{"compound": "a-InGaZnO4 model prepared by cooling at 3 K/ps", "system": "O atom (bonded to 1 In, 1 Ga and 2 Zn; 2.86 Å from the defect) at interstitial H (charge -1; as H on metal; nearest metals Ga at 1.6 Å, Zn at 2.0 Å, Zn at 2.4 Å, Ga at 3.1 Å and Zn at 3.1 Å)", "method": "LAK on r2SCAN geometries", "remark": "such values missed their lab check; a learned potential made the glass; usually not the lowest form at this charge", "quadrupole coupling C_Q of ¹⁷O [MHz]": -2.60}